FeTlO₂ [#155] was studied in r²SCAN+U, where its largest atomic moment equals 3.67 μB, its magnetisation equals 0.00 T and its lead of parallel spins over the best other order equals -316 meV per magnetic atom.
AuCoCuSe₃ [#6] was studied in r²SCAN+rVV10 (remark: the magnetic order is undecided), where its largest atomic moment equals 1.13 μB, its magnetisation equals 0.10 T, its size of the spin polarisation at Fermi level equals 40 % and its lead of parallel spins over the best other order equals 0.0 meV per magnetic atom.
NbTi₂NiN₅ [#12] was studied in r²SCAN, where its largest atomic moment equals 1.19 μB, its magnetisation equals 0.00 T, its size of the spin polarisation at Fermi level equals 0.00 % and its lead of parallel spins over the best other order equals -78 meV per magnetic atom.
Within r²SCAN, RuCu₂O₃ [#11] (remark: the magnetic order is undecided) is found to have a largest atomic moment of 0.71 μB, a magnetisation of 0.17 T, a size of the spin polarisation at Fermi level of 87 % and a lead of parallel spins over the best other order of -4 meV per magnetic atom.
Al₃O₅ [#12] was studied in r²SCAN, where its largest atomic moment equals 0.56 μB, its magnetisation equals 0.00 T and its lead of parallel spins over the best other order equals -28 meV per magnetic atom.
FeTiSnO6 [P42nm] was studied in r²SCAN+U+rVV10, where its largest atomic moment equals 3.51 μB, its magnetisation equals 0.48 T and its lead of parallel spins over the best other order equals 20 meV per magnetic atom.
SrTiO2 [R-3] was studied in r²SCAN+U, where its largest atomic moment equals 0.89 μB and its magnetisation equals 0.00 T.
Nb₂Fe₂Y₂CaSr₂As₂N₆S [#139] was studied in r²SCAN, where its largest atomic moment equals 2.84 μB, its magnetisation equals 0.00 T and its lead of parallel spins over the best other order equals -330 meV per magnetic atom.
Within r²SCAN+U, VCu₂O₃ [#12] is found to have a largest atomic moment of 1.20 μB, a magnetisation of 0.17 T, a size of the spin polarisation at Fermi level of 100 % and a lead of parallel spins over the best other order of -44 meV per magnetic atom.
Ni₁₆Ca₅H₁₉ [#123] was studied in r²SCAN, where its largest atomic moment equals 0.86 μB, its magnetisation equals 0.20 T, its size of the spin polarisation at Fermi level equals 43 % and its lead of parallel spins over the best other order equals 85 meV per magnetic atom.
Within r²SCAN, Y₄B [#10] (remark: the magnetic order is undecided) is found to have a largest atomic moment of 0.40 μB, a magnetisation of 0.00 T, a size of the spin polarisation at Fermi level of 0.00 % and a lead of parallel spins over the best other order of -1 meV per magnetic atom.
Within r²SCAN, RhSr₃O₅ [#71] is found to have a largest atomic moment of 0.40 μB, a magnetisation of 0.00 T and a lead of parallel spins over the best other order of -13 meV per magnetic atom.